compound; symmetry; case; functional; CBM effective mass [m₀]
SnSiS4; I-4; -; DFT (PBE); 0.44
orthorhombic Cs2Pb2Cl3IBr2; Pmm2, no. 25; under biaxial strain of +1% in the (001) plane; DFT (PBEsol); 0.24
trigonal AlBN2; P-3m1, no. 164; under 1 GPa; PBE+D3(BJ); 0.76
rhombohedral YAlO3 (yttrium monoaluminate); R32, no. 155; +2.4% uniaxial deformation along [1-100], cell otherwise fixed; DFT (PBE); 0.48